Calculated properties

Crystal	Space group	System	Method	Remark	Result
C12H14N4O6Zn	P-1	external pressure of 1 GPa	LDA	-	calculated smallest direct gap 2.276 eV
GeAs2Te4	R-3m	-	r²SCAN+rVV10	-	calculated smallest direct gap 0.318 eV
In3Al2P3Sb2	Imm2	+1% [100] uniaxial strain	evGW0@r²SCAN	-	calculated smallest direct gap 1.189 eV
Mg8SnSi3O16	Pm	-	r²SCAN	-	calculated smallest direct gap 4.234 eV
ScHfTaO6	P-31c	-1.5% biaxial strain in the (0001) plane	r²SCAN	-	calculated smallest direct gap 4.299 eV
In2ZrBr6	R-3	-	GGA-PBEsol	-	calculated smallest direct gap 2.215 eV
CaPAsO6	P312	using the CaSbAsO6 cell parameters	vdW-DF3-opt2	-	calculated smallest direct gap 2.578 eV
Zn5CdS2Se4	P1	-	HSE	-	calculated smallest direct gap 2.478 eV
Cd3HgZn4S8	R3m	-	WC	-	calculated smallest direct gap 0.829 eV
Cu6Si2O7	C2/m	-	HSE	-	calculated smallest direct gap 1.553 eV; hole mass (harmonic mean over directions) 2.547 m_e
La3CuPbS7	P6_3	-	r²SCAN	-	calculated smallest direct gap 0.927 eV
C6Cl4S6Ru2	C2/m	external pressure of 2 GPa	HSE	-	calculated smallest direct gap 2.961 eV
Si2CN4	Aea2	-4.5% (010) biaxial strain	DD-r²SCANH	-	calculated smallest direct gap 7.178 eV
ZnN6	P2_1/c	-	HSE06+D3(BJ)	-	calculated smallest direct gap 5.198 eV
C2H7NS	Cc	-	SCAN	-	calculated smallest direct gap 4.041 eV
C6H8FNO2	P4_1	-	r²SCAN+D3(BJ)	doubtful: the cell isn't fully relaxed	calculated smallest direct gap 5.976 eV
Pb2AlBiO6	I4/m	-	B3PW91	-	calculated smallest direct gap 2.541 eV
C6H8I4Hg2N2	P-1	-	LDA	-	calculated smallest direct gap 2.113 eV
NiMoF6	R-3	-	evGW@r²SCAN	-	calculated smallest direct gap 4.514 eV
Hg2Zn2STe3	R3m	-	B1WC	-	calculated smallest direct gap 0.387 eV
Pb4MgS5	I4	-	HSE	-	calculated smallest direct gap 1.750 eV; hole mass (harmonic mean over directions) 0.321 m_e
MgLaLuO4	Aem2	at 6 GPa	WC	-	calculated smallest direct gap 3.876 eV
SrPb4Se4S	Immm	-1% (100) biaxial strain	r²SCAN	-	calculated smallest direct gap 1.156 eV
KNbO3	Amm2	+4.5% shear strain between [001] and [100]	HSE	doubtful: the cells may differ in a second way, such as a distortion that only some of them made, so their differences needn't come from the stated change	calculated smallest direct gap 4.641 eV